formula; system; method; remark; charge state stable throughout the band gap of Si0.75Ge0.25 [e]
a Si dangling bond (backed by two Si and one Ge) with added Cl near the interface of HfO2/SiO2 on Si0.75Ge0.25(001) strained to Si; 0.5 Å into the Si0.75Ge0.25 from interface 1, the upper (001) face of Si0.75Ge0.25 against SiO2; HISS; "one site in one model; shallow levels aren't counted; a lower structure may be missing"; 0.00
N dangling bond (backed by two Si) with O in place of the N near the interface of nitrided SiO2 on Si0.75Ge0.25(110) strained to Si; 0.2 Å into the Si0.75Ge0.25 from interface 2; HSE06 hybrid DFT; "one site in one model; shallow levels aren't counted"; 0.00